| Crystal | Space group | Theory | Electron effective mass m* [m0] |
|---|---|---|---|
| triclinic RbHg2RuBr8 | No. 2 | r²SCAN+rVV10 | 7.10 |